First-principles data

Compound & Space group & System & Theory & Remark & Computed band-gap energy [eV] \\
\hline
TiCoNi₂Al₂ & No. 65 & - & PBEsol+DMFT & - & 0.00 \\
Ga2PSb & I-42d & (110) surface, 16.3 Å film & LDA & doubtful: the result may owe much to the strain of another method's geometry & 0.77 \\
InGaAlB₂Sb₅ & No. 8 & - & PBEsol & - & 0.00 \\
Zr₂TaGe₆(001) surface & No. 21 & 13.9 Å thick layer & HISS & - & 0.00 \\